Calculations on a gallium–gallium defect pair (Ga_Si–Ga_Si) in diamond cubic Si in Fd-3m (charge -1, spin 1/2, about D3d symmetry, nucleus: Si with 4 Si at 2.35 to 2.36 Å, 3.75 Å from the atom with the most spin, mean of 6 alike) with r2SCAN on HSE06 geometries (remark: the isotropic part lacks core polarization) yield an isotropic hyperfine constant a(²⁹Si) of -21.0 MHz and a silicon-29 dipolar hyperfine coupling constant (A∥ − A_iso)/2 of -4.03 MHz.
With r2SCAN on HSE06 geometries, we obtain for interstitial C in 3C-SiC in F-43m (3C polytype, charge 0, spin 1, about D2d symmetry, nucleus: Si with 4 C at 1.85 to 1.89 Å, 4.37 Å from the atom with the most spin, mean of 8 alike) (remark: the isotropic part lacks core polarization) an isotropic hyperfine constant a(²⁹Si) of -8.55 MHz and a silicon-29 dipolar hyperfine coupling constant (A∥ − A_iso)/2 of -0.81 MHz.
Calculations on Al on Si's site in alpha-quartz SiO2 in P3221 (charge +1, spin 1, about C2 symmetry, nucleus: Si with 4 O at 1.60 to 1.61 Å, 3.73 Å from the atom with the most spin, mean of 2 alike) with PBEsol on HSE06 geometries (remark: HSE06, which gave the structure, may spread the hole too far; the isotropic part lacks core polarization) yield an isotropic hyperfine constant a(²⁹Si) of 2.98 MHz and a silicon-29 dipolar hyperfine coupling constant (A∥ − A_iso)/2 of -0.29 MHz.